First-principles data

1. hexagonal Ti₂ZrB₆ (space group P6/mmm): r2SCAN calculated density 5.07 g/cc, energy above the lowest-energy combination of other phases 39 meV per atom, cohesive energy of the solid 6.86 eV/atom, electronic DOS g(E_F) 0.11 per eV per atom
2. hexagonal thallium indium disulfide (TlInS₂) (space group P6₃/mmc): r2SCAN shear elastic modulus 25 GPa, elastic modulus 66 GPa
3. Zr3Nb3O3N7 (space group Cm): SCAN formation energy per atom -1.99 eV/atom
4. tetragonal Cu₂PdTe (space group I4/mmm): r2SCAN lowest principal value of ρ_e-ph at 300 K from the r2SCAN functional 29.35 uOhm cm, ρ_max/ρ_min over crystal directions in r2SCAN 3.78, phonon-limited resistivity at 77 K from the Ziman formula (r2SCAN) 8.24 uOhm cm, phonon-limited temperature coefficient of resistivity α (r2SCAN, 300 K) 0.344 % per K, Drude momentum relaxation time at T = 300 K calculated with r²SCAN 8.9 fs, ħω_p (r²SCAN) 3.77 eV
5. HfTiO4 (space group P-1): HSE06 computed E_g 4.92 eV; vs experiment: HfTiO4 (orthorhombic, Pbcn): optical gap 3.42 eV (film, annealed, indirect allowed transition, XPS Hf:Ti 0.38:0.62, optical absorption)
6. CaHf3N4 (space group Pm-3m): r2SCAN transport spin polarisation P_t (negative for minority spin) 0.00 %, minimum directional plasma frequency 6.56 eV, free-carrier plasma frequency along the direction where it is highest 6.56 eV, ρλ figure of merit 12.2 10⁻¹⁶ Ω m², minimum ρλ over the transport axes 12.2 10⁻¹⁶ Ω m², resistivity scaling figure of merit ρ_0 × λ (worst axis) 12.2 10⁻¹⁶ Ω m²
7. tetragonal ordered Mg₀.₅Cd₀.₅I₂ (space group I-4): r2SCAN compression modulus 7 GPa
8. tetragonal TaCuLi₂Se₄ (space group P-42m): r2SCAN calculated density 4.30 g/cc, energy above the lowest-energy combination of other phases 1 meV per atom, cohesive energy of the solid 4.13 eV/atom
9. orthorhombic AlBaON (space group Pbca): r2SCAN+rVV10 computed E_g 2.84 eV
10. Ag3Cr7O12 (space group P63/mcm): r2SCAN+U (remark: the magnetic order is undecided) largest atom-resolved magnetic moment 2.44 Bohr magnetons, magnetization 0.00 T, energy gain of the FM state over the most stable alternative spin configuration -50 meV per magnetic atom
11. orthorhombic Be₂B₂O₅ (space group Ima2): HSE06 lattice contribution to the a-axis thermal conductivity at 300 K (HSE06 + BTE) 10.09 W/mK, HSE06 phonon thermal conductivity in the b direction at 300 K from Boltzmann transport theory 19.51 W/mK, c-axis lattice thermal conductivity at 300 K from the Boltzmann transport equation with HSE06 30.48 W/mK, phonon mean free path at 50% cumulative lattice thermal conductivity at 300 K (BTE, HSE06) 35.5 nm, mean lattice contribution to the thermal conductivity at 300 K with all elements monoisotopic (Boltzmann equation, HSE06) 20.30 W/mK, proportion of heat-carrying phonon scattering due to 4-phonon interactions at 300 K (Peierls-Boltzmann equation, HSE06 hybrid functional) 13.7 %
12. cubic GaCoIr₂ (space group Fm-3m): r2SCAN calculated density 15.98 g/cc, energy above the lowest-energy combination of other phases 33 meV per atom, cohesive energy of the solid 5.64 eV/atom, electronic DOS g(E_F) 1.02 per eV per atom
13. rhombohedral MgAgLuTe₃ (space group R3m), temperature: 600, bands: hse06, carriers: electrons, doping: 19: perturbation theory (r2SCAN) optical dielectric constant (AMSET input) 7.1
14. orthorhombic Ga₆TeSe₄S₄ (001) (space group Pmmn): r2SCAN+rVV10 specific surface energy 0.13 J/m²
15. trigonal Sn₃PtSe₄S₄ (space group P-3m1): HSE06 computed E_g 1.15 eV
16. orthorhombic Be₂AgCu₃ (space group Imm2), spin-orbit: if heavy: r2SCAN ω_log 20.8 meV, r2SCAN London penetration depth λ_L in the clean limit, including any SOC correction 37 nm, coherence length ξ of the defect-free superconductor from r2SCAN, with any correction for spin-orbit interaction 7542 nm, product λ⟨ω²⟩ of EPC constant and mean square phonon frequency in r2SCAN, with any SOC correction 340 meV²
17. monoclinic MnTlCs₆O₆ (space group P2₁/m): r2SCAN mean atomic volume 27.4 Å^3/atom
18. Ba9Pb16Zr6Ti2O25Se2S14 (space group Fmm2): r2SCAN formation energy per atom -2.27 eV/atom
19. Ti5V2O13 (space group P-1): r2SCANh computed E_g 1.65 eV
20. CuS (space group R-3m), spin-orbit: if heavy: isotropic Eliashberg theory in r2SCAN superconducting critical temperature T_c (isotropic Migdal–Eliashberg, r2SCAN, with any spin–orbit coupling correction) 1.4 K
21. tetragonal TiCoN₂ (111) (space group I-42d): r2SCAN (remark: may be polar) specific surface energy 1.90 J/m²
22. orthorhombic calcium antimonide (Ca₃Sb₂) (space group Pnma): r2SCAN calculated density 3.74 g/cc, energy above the lowest-energy combination of other phases -1 meV per atom, cohesive energy of the solid 3.49 eV/atom
23. cubic ordered Mg₀.₁₂₅Zn₀.₈₇₅O (110) (space group F-43m): r2SCAN specific surface energy 1.20 J/m²
24. PbYBiZrO6 (space group R3), (02-21) surface: r2SCAN+rVV10 specific surface energy 1.11 J/m²
25. orthorhombic GaInZn₂Li₂P₄ (space group Pmm2): r2SCAN shear elastic modulus 50 GPa, elastic modulus 122 GPa
26. monoclinic Cu₅Cs₃O₄ (space group C2/m), temperature: 300: Boltzmann equation in PET-MAD, on a structure that the potential relaxed and DFT didn't coherence (tunnelling) conductivity normalised to total κ_L at 300 K (BTE, MLIP force constants) 46.35 %, relative contribution of four-phonon processes to the scattering of heat-carrying modes at 300 K, from the Boltzmann transport equation with a machine-learned potential 20.9 %, thermal-conductivity-weighted median phonon mean free path at 300 K from the BTE with a machine-learning interatomic potential 1.2 nm, lattice contribution to the a-axis thermal conductivity at 300 K (MLFF + BTE) 0.25 W/mK, κ_ph,b (300 K, MLIP + BTE) 0.36 W/mK, κ_ph ∥ c (300 K, BTE, ML potential) 0.50 W/mK
27. orthorhombic ReCs₃O₅ (110) (space group P2₁2₁2₁): r2SCAN specific surface energy 0.19 J/m²
28. rhombohedral ordered Mg₀.₅Cd₀.₅S (space group R3m): HSE06+D3 mean atomic volume 23.1 Å^3/atom
29. tetragonal NiLaSi (space group I4₁md): r2SCAN calculated density 6.11 g/cc, energy above the lowest-energy combination of other phases 26 meV per atom, cohesive energy of the solid 5.15 eV/atom, electronic DOS g(E_F) 0.80 per eV per atom
30. cubic Sc₂CdO₄ (space group Fd-3m): HSE06 computed smallest direct band-gap energy E_g,dir 4.49 eV, computed E_g (with SOC) 4.48 eV
31. tetragonal AuAg₃Mg₄Sb₄ (space group I-4c2): r2SCAN calculated density 6.83 g/cc, energy above the lowest-energy combination of other phases 41 meV per atom, cohesive energy of the solid 2.72 eV/atom
32. D03 NiFe₃: r2SCAN computed E_g 0.00 eV